Simulation summary

Within PET-OMAD-S (machine-learned potential), WNb$_{3}$Ta$_{2}$ (Cmmm) is found to have an aggregate shear-wave velocity V$_{S}$ of 1.471 km s⁻¹ and a Debye temperature (elastic) of 192.5 K.

RuOsMg$_{2}$O$_{8}$ (P2) was studied in PBEsol (remark: doubtful), where its aggregate shear-wave velocity V$_{S}$ equals 3.328 km s⁻¹ and its Debye temperature (elastic) equals 501.0 K.

Within SevenNet-l3i5 (machine-learned potential), ZnMgGeSe$_{2}$S$_{2}$ (C2) is found to have an aggregate shear-wave velocity V$_{S}$ of 2.168 km s⁻¹ and a Debye temperature (elastic) of 249.0 K.

Ge$_{4}$Sn$_{2}$S$_{4}$TeSe (Cm) was studied in PET-OMAD-S (machine-learned potential), where its aggregate shear-wave velocity V$_{S}$ equals 2.071 km s⁻¹ and its Debye temperature (elastic) equals 243.1 K.

In$_{2}$Ga$_{4}$AsP$_{3}$BiSb (C2) was studied in PET-OMAD-S (machine-learned potential), where its aggregate shear-wave velocity V$_{S}$ equals 2.149 km s⁻¹ and its Debye temperature (elastic) equals 244.0 K.

GaNaGeSeS$_{3}$ (P1) was studied in PET-OMAD-S (machine-learned potential), where its aggregate shear-wave velocity V$_{S}$ equals 1.773 km s⁻¹ and its Debye temperature (elastic) equals 202.5 K.

Within PBEsol, ScSeF (Cmcm) is found to have an aggregate shear-wave velocity V$_{S}$ of 2.734 km s⁻¹ and a Debye temperature (elastic) of 347.3 K.

Within PBEsol, TeSeO6 (R-3) (1 + 1 superlattice) is found to have an aggregate shear-wave velocity V$_{S}$ of 4.376 km s⁻¹ and a Debye temperature (elastic) of 649.2 K.

Ag$_{2}$Pd$_{6}$ZrHf$_{3}$ (I4mm) was studied in SevenNet-0 (machine-learned potential), where its aggregate shear-wave velocity V$_{S}$ equals 1.539 km s⁻¹ and its Debye temperature (elastic) equals 199.4 K.

Within SevenNet-l3i5 (machine-learned potential), Zn$_{2}$Sn$_{2}$AsBi$_{2}$Sb (P1) is found to have an aggregate shear-wave velocity V$_{S}$ of 1.266 km s⁻¹ and a Debye temperature (elastic) of 133.3 K.

Zr$_{3}$Se$_{2}$S (R32) was studied in PET-OMAD-S (machine-learned potential), where its aggregate shear-wave velocity V$_{S}$ equals 3.476 km s⁻¹ and its Debye temperature (elastic) equals 431.9 K.

Within PBEsol, Co$_{2}$P$_{2}$SeS (P2$_{1}$) is found to have an aggregate shear-wave velocity V$_{S}$ of 4.609 km s⁻¹ and a Debye temperature (elastic) of 637.8 K.

Within PET-OMAD-S (machine-learned potential), Ru$_{3}$OsSe$_{8}$ (R$\bar{3}$) is found to have an aggregate shear-wave velocity V$_{S}$ of 3.320 km s⁻¹ and a Debye temperature (elastic) of 423.2 K.

Within PBEsol, PrIrSi (P4/nmm) is found to have an aggregate shear-wave velocity V$_{S}$ of 2.268 km s⁻¹ and a Debye temperature (elastic) of 280.6 K.

Mo2SiGe (P2/m) was studied in PBEsol, where its aggregate shear-wave velocity V$_{S}$ equals 2.699 km s⁻¹ and its Debye temperature (elastic) equals 369.3 K.

Within PBEsol, CaSrCl$_{2}$Br$_{2}$ (P$\bar{1}$) is found to have an aggregate shear-wave velocity V$_{S}$ of 1.816 km s⁻¹ and a Debye temperature (elastic) of 195.3 K.

Within PBEsol, Ni$_{2}$PdCoN (P4/mmm) is found to have an aggregate shear-wave velocity V$_{S}$ of 3.106 km s⁻¹ and a Debye temperature (elastic) of 473.4 K.

B4 MgS (input structure: wurtzite (B4)) was studied in PBEsol, where its aggregate shear-wave velocity V$_{S}$ equals 2.927 km s⁻¹ and its Debye temperature (elastic) equals 347.5 K.

Pd$_{2}$Rb$_{4}$As$_{3}$P (Pm) was studied in PBEsol, where its aggregate shear-wave velocity V$_{S}$ equals 1.580 km s⁻¹ and its Debye temperature (elastic) equals 169.7 K.

BAl4As5 (I-4) was studied in PBEsol, where its aggregate shear-wave velocity V$_{S}$ equals 3.467 km s⁻¹ and its Debye temperature (elastic) equals 417.7 K.

AgBiW2O8 (P-1) was studied in r2SCAN, where its aggregate shear-wave velocity V$_{S}$ equals 2.222 km s⁻¹ and its Debye temperature (elastic) equals 309.9 K.

ZnCd2C3N6 (C2/m) was studied in PET-OMat-S (machine-learned potential), where its aggregate shear-wave velocity V$_{S}$ equals 2.423 km s⁻¹ and its Debye temperature (elastic) equals 347.7 K.

Within GFN1-xTB (tight binding), B$_{5}$N$_{4}$As (I$\bar{4}$) is found to have an aggregate shear-wave velocity V$_{S}$ of 7.647 km s⁻¹ and a Debye temperature (elastic) of 1295 K.

B3PAsSb (P3m1) was studied in PBEsol, where its aggregate shear-wave velocity V$_{S}$ equals 4.788 km s⁻¹ and its Debye temperature (elastic) equals 646.2 K.

BeCd3Te3S (Cm) was studied in PBEsol, where its aggregate shear-wave velocity V$_{S}$ equals 1.855 km s⁻¹ and its Debye temperature (elastic) equals 203.7 K.

ZnCu$_{2}$I$_{2}$Cl$_{2}$ (Cmm2) was studied in LDA, where its aggregate shear-wave velocity V$_{S}$ equals 1.687 km s⁻¹, its Debye temperature (elastic) equals 194.5 K and its energy relative to the composition-weighted average of Cu$_{2}$ZnI$_{4}$ and Cu$_{2}$ZnCl$_{4}$ in their P$\bar{4}$2m forms equals 20.15 meV per atom.

Within PBEsol, PdCs$_{2}$S$_{2}$ (Immm) is found to have an aggregate shear-wave velocity V$_{S}$ of 1.709 km s⁻¹ and a Debye temperature (elastic) of 187.6 K.

In$_{6}$SeS$_{3}$ (Pm) was studied in PET-OMAD-S (machine-learned potential), where its aggregate shear-wave velocity V$_{S}$ equals 1.565 km s⁻¹ and its Debye temperature (elastic) equals 180.8 K.

Within PBEsol, Cu2In2TeS3 (C2) is found to have an aggregate shear-wave velocity V$_{S}$ of 2.145 km s⁻¹ and a Debye temperature (elastic) of 253.1 K.

InGa2N2As (Imm2) was studied in HSE06, where its aggregate shear-wave velocity V$_{S}$ equals 2.920 km s⁻¹ and its Debye temperature (elastic) equals 386.5 K.

Within PBEsol, SnPbSr$_{2}$O$_{6}$ (P2$_{1}$/c) is found to have an aggregate shear-wave velocity V$_{S}$ of 2.994 km s⁻¹ and a Debye temperature (elastic) of 413.2 K.

ZnCd$_{2}$MgSe$_{4}$ (Pm) was studied in PBEsol, where its aggregate shear-wave velocity V$_{S}$ equals 1.836 km s⁻¹ and its Debye temperature (elastic) equals 207.2 K.